{"formula": "adsorbate-free Mo(110)", "case": "surface Mo atom (bonded to 10 Mo, and to Cl of the adsorbate; level with the adsorbate-free surface's top heavy atom; one of 3 alike) beside adsorbed atomic Cl, coverage 0.89 × 10¹⁴ cm⁻²", "xc": "RPBE ΔSCF on r2SCAN+rVV10 geometries", "Mo 3d5/2 binding energy (referenced to the Fermi level, calibrated to one measured line) [eV]": 227.72, "molybdenum 3d5/2 core-electron binding energy shift (ΔCEBE) from the same level in the substrate [eV]": -0.17}